Computed values

Q: What does GGA-PBEsol give for Mn2FeZn (P4/mmm, No. 123)?
A: The elastic constant C12 is 56.68 GPa, the elastic constant C13 is 181.4 GPa, the elastic constant C33 is 216.2 GPa, the elastic constant C44 is 166.3 GPa, the largest spin moment on one atom is 2.232 μB and the Poisson's ratio (Hill average) is 0.325.

Q: What does GAM give for Ni2AuAg (Fm-3m)?
A: The elastic constant C12 is 101.7 GPa, the elastic constant C44 is 98.38 GPa, the largest spin moment on one atom is 0.331 μB and the Poisson's ratio (Hill average) is 0.332.

Q: What does GGA-PBEsol give for AuMn2Zn (I-4m2) (remark: not the ground state)?
A: The elastic constant C12 is 123.3 GPa, the elastic constant C13 is 98.72 GPa, the elastic constant C33 is 156.1 GPa, the elastic constant C44 is 57.89 GPa, the largest spin moment on one atom is 3.485 μB and the Poisson's ratio (Hill average) is 0.330.

Q: What does r2SCAN meta-GGA give for VFeCoIn (F-43m, No. 216) (remark: not the ground state; doubtful)?
A: The elastic constant C12 is 121.5 GPa, the elastic constant C44 is 87.33 GPa, the largest spin moment on one atom is 2.623 μB, the Poisson's ratio (Hill average) is 0.357, the longitudinal speed of sound in a polycrystal is 4.679 km/s and the transverse speed of sound in a polycrystal is 2.205 km/s.

Task: estimate the GGA-PBEsol result for L12 FeCu3 (remark: not the ground state).
Answer: elastic constant C12 155.6 GPa, elastic constant C44 73.00 GPa, largest spin moment on one atom 2.552 μB and Poisson's ratio (Hill average) 0.396

Q: What does GGA-PBEsol give for CoPt2Pd (P4/mmm, No. 123)?
A: The elastic constant C12 is 116.3 GPa, the elastic constant C13 is 188.4 GPa, the elastic constant C33 is 341.2 GPa, the elastic constant C44 is 117.8 GPa, the largest spin moment on one atom is 2.016 μB and the Poisson's ratio (Hill average) is 0.314.

Q: What does GGA-PBEsol give for ScNbMn2 (P4/mmm, No. 123)?
A: The elastic constant C12 is 100.2 GPa, the elastic constant C13 is 84.55 GPa, the elastic constant C33 is 252.0 GPa, the elastic constant C44 is 37.16 GPa, the largest spin moment on one atom is 0.914 μB and the Poisson's ratio (Hill average) is 0.335.

Q: What does GGA-PBEsol give for MnFePdGa (F-43m, No. 216)?
A: The elastic constant C12 is 169.5 GPa, the elastic constant C44 is 116.4 GPa, the largest spin moment on one atom is 3.054 μB, the Poisson's ratio (Hill average) is 0.331, the longitudinal speed of sound in a polycrystal is 5.580 km/s and the transverse speed of sound in a polycrystal is 2.805 km/s.

Q: What does GGA-PBEsol give for MnFe2Ni (I4/mmm, No. 139) (remark: doubtful)?
A: The elastic constant C12 is 190.0 GPa, the elastic constant C13 is 129.8 GPa, the elastic constant C33 is 269.2 GPa, the elastic constant C44 is 163.9 GPa, the largest spin moment on one atom is 2.247 μB and the Poisson's ratio (Hill average) is 0.236.

Q: What does GGA-PBEsol give for Mn2PtSn (F-43m, No. 216) (remark: not the ground state)?
A: The elastic constant C12 is 63.25 GPa, the elastic constant C44 is 90.73 GPa, the largest spin moment on one atom is 3.309 μB and the Poisson's ratio (Hill average) is 0.280.

Task: estimate the GGA-PBEsol result for TiPdCuAu (I-4m2).
Answer: elastic constant C12 171.7 GPa, elastic constant C13 148.2 GPa, elastic constant C33 248.1 GPa, elastic constant C44 76.29 GPa, largest spin moment on one atom 0.310 μB and Drude plasma energy (mean over directions) 3.475 eV

Q: What does GGA-PBEsol give for MgCoGa (I4mm, No. 107)?
A: The elastic constant C12 is 83.48 GPa, the elastic constant C13 is 59.38 GPa, the elastic constant C33 is 114.4 GPa, the elastic constant C44 is 79.38 GPa, the largest spin moment on one atom is 0.495 μB and the Poisson's ratio (Hill average) is 0.238.

Q: What does WC give for SbGaF6 (R-3, No. 148)?
A: The elastic constant C12 is 10.39 GPa.

Task: estimate the GGA-PBEsol result for Mn2InGe (I4mm, No. 107).
Answer: elastic constant C12 73.82 GPa, elastic constant C13 96.92 GPa, elastic constant C33 260.2 GPa, elastic constant C44 75.47 GPa, largest spin moment on one atom 0.610 μB and Poisson's ratio (Hill average) 0.265

Q: What does GGA-PBEsol give for Co2FeSn (P4/mmm, No. 123)?
A: The elastic constant C12 is 65.48 GPa, the elastic constant C13 is 174.6 GPa, the elastic constant C33 is 233.3 GPa, the elastic constant C44 is 116.9 GPa, the largest spin moment on one atom is 2.834 μB and the Poisson's ratio (Hill average) is 0.335.

Q: What does GGA-PBEsol give for TaCo2Ni (P4/mmm)?
A: The elastic constant C12 is 174.4 GPa, the elastic constant C13 is 203.4 GPa, the elastic constant C33 is 381.8 GPa, the elastic constant C44 is 177.8 GPa, the largest spin moment on one atom is 0.395 μB and the Poisson's ratio (Hill average) is 0.273.